DFT results

Compound  Case  Method  Remark  Result
amorphous gallium-zinc oxide (5:1 Ga:Zn)  O atom (bonded to 3 Ga at 1.86 to 1.90 Å) (the 3rd highest in coupling of 3 such), no defects, quench #7  DFT (r2SCAN)  such values missed their lab check; a learned potential made the glass  quadrupole coupling C_Q of ¹⁷O 5.61 MHz; field-gradient asymmetry η 0.06
amorphous In-Ga-Zn oxide (In:Ga:Zn = 1:4:1)  O atom (bonded to 1 In, 1 Ga and 1 Zn; 2.71 Å from the defect) at an O vacancy holding one H (charge -1; as H on metal; the missing O was bonded to 2 Ga and 1 Zn; nearest metals Ga at 1.5 Å, Ga at 1.5 Å, Zn at 2.1 Å, Zn at 3.5 Å and Zn at 3.6 Å)  HSE06 on r2SCAN geometries  such values missed their lab check; a learned potential made the glass; metals trap two of the electrons, and in HSE06 such forms are almost never as stable as charge +1  quadrupole coupling C_Q of ¹⁷O -5.33 MHz
amorphous gallium-zinc oxide (2:1 Ga:Zn)  O atom (bonded to 2 Ga and 1 Zn; 3.08 Å from the defect) at interstitial H (charge -1; as a hydroxyl; nearest metals Ga at 2.4 Å, Zn at 2.7 Å, Ga at 2.7 Å, Ga at 3.0 Å and Zn at 3.1 Å)  LAK on r2SCAN geometries  such values missed their lab check; a learned potential made the glass; metals trap two of the electrons  quadrupole coupling C_Q of ¹⁷O 4.53 MHz
amorphous In-Ga-Zn-O (In:Ga:Zn = 2:1:3)  O atom (bonded to 2 In and 1 Ga; 3.60 Å from the defect) at interstitial H (charge -1; as a hydroxyl; nearest metals Ga at 2.3 Å, Zn at 2.6 Å, Ga at 2.6 Å, In at 2.8 Å and In at 2.8 Å)  LAK on r2SCAN geometries  such values missed their lab check; a learned potential made the glass; metals trap two of the electrons, and in HSE06 such forms are almost never as stable as charge +1; includes a lasting rearrangement of the glass  quadrupole coupling C_Q of ¹⁷O 3.82 MHz
amorphous In-Ga-Zn-O (In:Ga:Zn = 4:1:1)  O atom (bonded to 2 Ga and 2 Zn; 3.54 Å from the defect) at interstitial H (charge +1; as a hydroxyl; nearest metals Zn at 2.3 Å, Ga at 2.5 Å, In at 2.6 Å, In at 3.4 Å and In at 3.4 Å)  DFT (r2SCAN)  such values missed their lab check; a learned potential made the glass; includes a lasting rearrangement of the glass  quadrupole coupling C_Q of ¹⁷O -3.86 MHz; field-gradient asymmetry η 0.69
amorphous In-Ga-Zn-O (In:Ga:Zn = 3:1:2)  O atom (bonded to 4 In; 2.79 Å from the defect) at an O vacancy holding two H (charge 0; as two H on metals; the missing O was bonded to 4 In; nearest metals In at 2.1 Å, In at 2.2 Å, In at 2.5 Å, In at 2.5 Å and Ga at 3.6 Å)  HSE06 on r2SCAN geometries  such values missed their lab check; a learned potential made the glass  quadrupole coupling C_Q of ¹⁷O -1.79 MHz
amorphous In-Ga oxide (In:Ga = 1:2)  O atom (bonded to 2 In and 1 Ga; 3.08 Å from the defect) at an O vacancy holding one H (charge +1; as H on metal; the missing O was bonded to 1 In and 2 Ga; nearest metals Ga at 1.7 Å, In at 2.2 Å, Ga at 2.4 Å, In at 3.2 Å and Ga at 3.6 Å)  DFT (r2SCAN)  such values missed their lab check; a learned potential made the glass  quadrupole coupling C_Q of ¹⁷O 5.08 MHz; field-gradient asymmetry η 0.74
In2O3 in the amorphous phase  O atom (bonded to 4 In at 2.13 to 2.51 Å), no defects, quench #7  DFT (r2SCAN)  such values missed their lab check; a learned potential made the glass  quadrupole coupling C_Q of ¹⁷O 3.24 MHz; field-gradient asymmetry η 0.45
amorphous Ga2O3  O atom (bonded to 3 Ga; 2.92 Å from the defect) at an O vacancy holding one H (charge -1; as H on metal; the missing O was bonded to 3 Ga; nearest metals Ga at 1.6 Å, Ga at 1.9 Å, Ga at 2.1 Å, Ga at 3.2 Å and Ga at 3.4 Å)  HSE06 on r2SCAN geometries  such values missed their lab check; a learned potential made the glass; metals trap two of the electrons  quadrupole coupling C_Q of ¹⁷O 5.25 MHz
amorphous In-Ga-Zn-O (In:Ga:Zn = 3:2:1)  O atom (bonded to 2 In and 1 Ga; 2.63 Å from the defect) at an O vacancy with two H 2.1 and 4.1 Å away (charge +2; as one H on metal and a hydroxyl; the missing O was bonded to 1 In and 2 Ga; the metals nearest to the vacant site are Ga at 2.4 Å, In at 2.5 Å, Ga at 2.6 Å, In at 3.2 Å and In at 3.3 Å)  DFT (r2SCAN)  such values missed their lab check; a learned potential made the glass  quadrupole coupling C_Q of ¹⁷O 5.38 MHz; field-gradient asymmetry η 0.36
amorphous In-Ga-Zn-O (In:Ga:Zn = 1:1:2)  O atom (bonded to 2 In and 2 Zn; 3.07 Å from the defect) at interstitial H (charge -1; as H on metal; nearest metals Zn at 1.7 Å, Zn at 1.8 Å, Zn at 2.8 Å, Zn at 3.0 Å and In at 3.0 Å)  DFT (r2SCAN)  such values missed their lab check; a learned potential made the glass; usually not the lowest form at this charge  quadrupole coupling C_Q of ¹⁷O 2.66 MHz; field-gradient asymmetry η 0.60
amorphous In-Zn oxide (In:Zn = 1:2)  O atom (bonded to 4 In at 2.18 to 2.25 Å), defect-free, quenched sample 5  DFT (r2SCAN)  such values missed their lab check; a learned potential made the glass  quadrupole coupling C_Q of ¹⁷O 1.88 MHz; field-gradient asymmetry η 0.36